Simulation summary

Q: What does r²SCAN+rVV10 give for Pd3S2 [R32, rhombohedral] (remark: with most of the surface rearranged)?
A: The elongation of the equilibrium shape is 1.03, the flatness of the equilibrium shape is 1, the share of the equilibrium shape on its main form of face is 49 %, the mean surface energy of the equilibrium shape is 0.82 J/m², the formation energy of a 5 nm particle is -0.163 eV per atom and the sphericity of the equilibrium shape is 0.95.

Q: What does r²SCAN give for La3BiO6 [R-3, rhombohedral]?
A: The elongation of the equilibrium shape is 1, the flatness of the equilibrium shape is 1.14, the mean surface energy of the equilibrium shape is 0.73 J/m², the formation energy of a 5 nm particle is -2.948 eV per atom and the sphericity of the equilibrium shape is 0.94.